{"compound": "monoclinic strontium monoaluminate", "system": "Na in an interstitial position", "method": "r2SCAN", "partial atomic volume of a single added Na atom [Å³]": 14.7, "difference in total cell magnetic moment (with minus without one interstitial Na atom) [μ_B]": 0.00}
{"compound": "wurtzite AlN", "space_group": "P63mc", "system": "interstitial Na", "method": "r2SCAN", "partial atomic volume of a single added Na atom [Å³]": 15.8, "difference in total cell magnetic moment (with minus without one interstitial Na atom) [μ_B]": 0.00}
{"compound": "Ba4(CN2)N2", "space_group": "#62", "system": "Na in an interstitial position", "method": "r2SCAN", "partial atomic volume of a single added Na atom [Å³]": 59.8, "difference in total cell magnetic moment (with minus without one interstitial Na atom) [μ_B]": 0.00}
{"compound": "In2Al4O9", "space_group": "#165", "system": "Na in an interstitial position", "method": "r2SCAN", "remark": "with one Al atom pushed out of its site", "partial atomic volume of a single added Na atom [Å³]": 21.0}